First-principles data

Task: estimate the r²SCAN result for the Sc₂SnN (112̄0) surface [R3̄m] (4.9 Å film).
Answer: ⟨dNN⟩ 2.331 angstrom, film thickness t from the outermost nuclear positions 3.288 angstrom and minimum interatomic distance 2.065 angstrom

Task: estimate the HSE06 result for the point defect Zr_Sc in MgScCrS₄ [Imma] (1 in 4) (remark: doubtful: the run may have ended in a false, metastable or unconverged electronic or spin state).
Answer: substitutional energy 1.48 eV

Task: estimate the PBEsol result for In2Ga4PSb5 [P3m1].
Answer: calculated HOMO-LUMO energy gap ΔEHL 0.000 eV

Q: What does r²SCAN give for the point defect Sn_Te in PtTe₂ (platinum ditelluride) [P3̄m1] (8.33% Sn)?
A: The DOS within ~0.4 eV of EF is 0.316 states/eV per atom.

Q: What does HSE06 give for HfTiNiSi₂ [Pmc2₁]?
A: The calculated electronic band gap is 0.00 eV.

Q: What does r²SCAN give for VIrRh₄ [Cmmm]?
A: The DOS within ~0.4 eV of EF is 0.793 states/eV per atom, the arithmetic mean of the Voigt and Reuss shear moduli is 167.5 GPa, the VRH Young's modulus is 421.0 GPa, the Poisson's ratio from the Hill-averaged bulk and shear moduli is 0.257, the longitudinal wave speed cL in a polycrystal is 6.203 km s⁻¹ and the transverse wave speed cT in a polycrystalline solid is 3.549 km s⁻¹.

Task: estimate the PBEsol result for a neutral N vacancy in MgScNO [P4/mmm] (32-atom cell).
Answer: calculated HOMO-LUMO energy gap ΔEHL 0.000 eV

Task: estimate the LAK result for AlGaSi₂O₆ [P31m].
Answer: directional harmonic mean hole mass ⟨1/mh*⟩⁻¹ 0.738 m₀ and energy of mixing ΔE_mix (reference states: GaSiO₃ and AlSiO₃, both in space group P3̄1m) -19.79 meV/atom

Q: What does r²SCAN give for the point defect Ti_Hf⁰ (site 1 of 3) in Hf₅TiN₆ [P6̄m2] (48-atom cell)?
A: The mean outward NN displacement Δr around the defect is -0.025 angstrom and the maximum displacement of a host atom from its unrelaxed position is 0.025 angstrom.

Q: What does r²SCAN give for the LaHg₂ (112̄0) surface [P6/mmm] (12.5 Å film)?
A: The work function φ is 3.87 eV.

Q: What does r2SCAN+rVV10+SOC give for Ti substituting for Zr in HfZrAg [I4mm] (1 in 9)?
A: The DOS within ~0.4 eV of EF is 0.529 states/eV per atom.

Task: estimate the PBEsol result for a neutral Sr vacancy (site 2 of 3) in Sr6Sn2O [P21/c] (36-atom cell).
Answer: largest on-site spin moment 0.027 μ_B

Q: What does HSE06 give for the SrAuP (001) surface [P2₁3] (6.5 Å film)?
A: The ⟨dNN⟩ is 2.574 angstrom, the film thickness t from the outermost nuclear positions is 5.969 angstrom and the minimum interatomic distance is 2.332 angstrom.

Q: What does vdW-DF3-opt2 give for the TiNb₂Ru₃ (101̄0) surface [P3̄m1] (11.4 Å film)?
A: The DOS within ~0.2 eV of EF is 0.855 states/eV per atom.

Task: estimate the PBEsol result for the LuCrO₄ (110) surface [I4₁/amd] (7.4 Å film).
Answer: total magnetic moment per atom 0.17 μB/atom

Q: What does LDA give for Sb substituting for Co in Co2AlSi2 [P-3m1] (1 in 12) (remark: doubtful: it includes the strain energy of another functional's geometry)?
A: The substitutional energy is 5.40 eV.

Q: What does PET-OMat-S (machine-learned potential) give for the MgTi (101) surface [P4/nmm] (8.2 Å film)?
A: The specific surface energy is 1.22 J/m².

Q: What does PET-OMat-S (machine-learned potential) give for MnNiS4 [C2/m] (remark: doubtful: it includes the strain energy of another functional's geometry)?
A: The formation energy is -0.38 eV atom⁻¹.

Q: What does HSE06 give for a neutral V vacancy in V2Pd [Fd-3m] (24-atom cell) (remark: doubtful: the average over energy may be far from the value at the Fermi level itself, and can even change the other way)?
A: The DOS within ~0.4 eV of EF is 0.656 states/eV per atom.

Q: What does SOGGA give for the YPt₂Sn (101̄0) surface [P6₃/mmc] (7.8 Å film) (remark: doubtful: it includes the strain energy of another functional's geometry)?
A: The specific surface energy is 1.88 J/m².

Task: estimate the HSE06 result for a two-dimensional structure of In₈Te₅SeS₂.
Answer: mixing energy relative to isostructural In₄Se₃S and In₄Te₃S sheets 0.006 meV/atom

Task: estimate the r²SCAN result for Sc₃CAs [Cmcm].
Answer: formation energy -1.06 eV atom⁻¹

Task: estimate the AM05 result for a neutral Ti-on-Ga antisite (site 3 of 4) in Sc2TiGa9 [P4/mmm] (24-atom cell, from the pure elements) (remark: doubtful: it includes the strain energy of another functional's geometry).
Answer: defect formation enthalpy ΔHf 0.43 eV

Q: What does WC give for the Au₂Cu (010) surface [Pnma] (8.0 Å film)?
A: The DOS within ~0.2 eV of EF is 0.328 states/eV per atom.